Q: What does PBEsol ΔSCF on r2SCAN+rVV10 geometries give for a Sn atom (in C2H8NOSn; bonded to O and N, and to 3 O of the surface) of the adsorbed product of the step (O)2Sn(NMe2)2* + H2O → (O)2Sn(NMe2)(OH)* + HNMe2 (earlier: Sn(NMe2)4 binds at O-H and loses NMe2 as HNMe2, then the grafted group loses NMe2 as HNMe2 to another O-H) on hydroxylated rutile SnO₂(110) with 4.7 terminal and 4.7 bridging OH per nm² (coverage 0.78 per nm²) (remark: not checked against measurements; one NMe2 had taken a further hydrogen beforehand, which the equation doesn't show; the product may have lower forms)?
A: The Sn 3d5/2 XPS shift relative to Sn bonded to 4 N in tetrakis(dimethylamido)tin vapor is 0.85 eV.

Task: estimate the HSE06 ΔSCF on r2SCAN+rVV10 geometries result for a Sn atom (in C6H18N3Sn; bonded to 3 N, and to O of the surface) of the adsorbed product of the step O-H* + Sn(NMe2)4 → O-Sn(NMe2)3* + HNMe2 on OH/H-terminated Si(100)-(2×1) (one of each per dimer, all OH on the same side of the dimer row) (coverage 0.85 per nm²) (remark: not checked against measurements; the surface is metastable, as it has a lower form; the product may have lower forms; less sure, as electrons probably drifted into a level that the hole pulls down).
Answer: Sn 3d5/2 XPS shift relative to Sn bonded to 4 N in tetrakis(dimethylamido)tin vapor -0.02 eV